First-principles data

We ran DFT-r2SCAN on migration of the Be interstitial in hexagonal MoC (No. 187) and found that its QTAIM (Bader) net atomic charge of Be at the saddle point is 1.45 e, its μ(Be) at the transition state is 0 μ_B, its V_rel (saddle point) is 8.3 Å^3, its d_min(Be-C) at the TS is 1.77 angstrom and its d_min(Be-Mo) at the TS is 2.16 angstrom.